Simulation summary

Formula  System  Functional  Remark  Initial-state oxygen 1s core-electron binding energy minus its mean value in the film without defects [eV]  Initial-state ΔBE(O 1s) vs. the same atom without the defect [eV]
amorphous In-Ga-O with In:Ga = 1:1  O atom (bonded to 1 In and 2 Ga; 3.49 Å from the defect) at an O vacancy (charge +2; the missing O was bonded to 1 In and 2 Ga; nearest metals In at 2.2 Å, Ga at 2.4 Å, Ga at 2.8 Å, In at 2.9 Å and In at 3.4 Å)  r2SCAN meta-GGA  not checked against measurements; a learned potential made the glass; includes a lasting rearrangement of the glass; without the cell's charged background, about 0.2 eV higher per unit of positive charge; with the core hole its sign may differ  0.37  0.07
amorphous In-Zn-O with In:Zn = 2:1  O atom (bonded to 2 In and 2 Zn; 3.08 Å from the defect) at an O vacancy holding two H (charge 0; as two H on metals; the missing O was bonded to 1 In and 2 Zn; nearest metals Zn at 2.0 Å, In at 2.1 Å, Zn at 2.3 Å, In at 3.4 Å and In at 3.4 Å)  r2SCAN meta-GGA  not checked against measurements; a learned potential made the glass; with the core hole its sign may differ  -0.24  -0.01
amorphous 2:1:2 indium-gallium-zinc oxide  O atom (bonded to 2 In, 1 Ga and 1 Zn; 2.97 Å from the defect) at an O vacancy holding one H (charge -1; as H on metal; the missing O was bonded to 2 In and 2 Zn; nearest metals In at 2.0 Å, Zn at 2.0 Å, In at 2.1 Å, Zn at 2.3 Å and Ga at 3.4 Å)  r2SCAN meta-GGA  not checked against measurements; a learned potential made the glass; it may ionize in a larger cell; metals trap two of the electrons, and in HSE06 such forms are almost never as stable as charge +1; without the cell's charged background, about 0.2 eV higher per unit of positive charge; with the core hole its sign may differ  0.20  -0.10
amorphous 3:2:1 indium-gallium-zinc oxide  O atom (neighbours Ga at 1.88 Å (which has 4 O), Ga at 1.93 Å (4 O), In at 2.13 Å (6 O); 1.45 Å from the defect) at an O vacancy (charge +2; the missing O was bonded to 1 In and 2 Ga; nearest metals Ga at 1.7 Å, In at 2.3 Å, Ga at 2.9 Å, Ga at 3.0 Å and In at 3.5 Å)  r2SCAN meta-GGA  not checked against measurements; a learned potential made the glass; without the cell's charged background, about 0.2 eV higher per unit of positive charge; with the core hole its sign may differ  0.58  0.50
amorphous In-Zn-O with In:Zn = 1:3  O atom (bonded to 2 In and 2 Zn; to 1 In and 2 Zn without the defect; 3.88 Å from the defect) at an O vacancy holding one H (charge +1; as H on metal; the missing O was bonded to 1 In and 3 Zn; nearest metals In at 1.8 Å, Zn at 2.1 Å, Zn at 2.2 Å, Zn at 2.2 Å and In at 3.3 Å)  r2SCAN meta-GGA  not checked against measurements; a learned potential made the glass; without the cell's charged background, about 0.2 eV higher per unit of positive charge; with the core hole its sign may differ  -0.35  -0.02
amorphous Ga-Zn-O with Ga:Zn = 1:1  O atom (bonded to 2 Ga and 1 Zn; 2.53 Å from the defect) at an O vacancy with one H 2.4 Å away (charge -1; as H on metal; the missing O was bonded to 1 Ga and 2 Zn; the metals nearest to the vacant site are Ga at 1.4 Å, Zn at 1.6 Å, Zn at 1.7 Å, Ga at 3.3 Å and Ga at 3.4 Å)  r2SCAN meta-GGA  not checked against measurements; a learned potential made the glass; metals trap two of the electrons; without the cell's charged background, about 0.2 eV higher per unit of positive charge; with the core hole its sign may differ  -0.65  -0.30
amorphous Ga-Zn-O with Ga:Zn = 1:5  O atom (bonded to 1 Ga and 2 Zn; 2.95 Å from the defect) at an O vacancy holding one H (charge +1; as H on metal; the missing O was bonded to 1 Ga and 3 Zn; nearest metals Ga at 1.8 Å, Zn at 2.1 Å, Zn at 2.6 Å, Zn at 2.8 Å and Ga at 3.2 Å)  r2SCAN meta-GGA  not checked against measurements; a learned potential made the glass; without the cell's charged background, about 0.2 eV higher per unit of positive charge; with the core hole its sign may differ  0.05  0.33
amorphous In-Ga-O with In:Ga = 1:5  O atom (bonded to 3 Ga; 3.92 Å from the defect) at interstitial H (charge +1; as a hydroxyl; nearest metals Ga at 2.4 Å, Ga at 2.5 Å, Ga at 2.6 Å, Ga at 2.8 Å and Ga at 3.1 Å)  r2SCAN meta-GGA  not checked against measurements; a learned potential made the glass; includes a lasting rearrangement of the glass; without the cell's charged background, about 0.2 eV higher per unit of positive charge; with the core hole its sign may differ  0.03  -0.02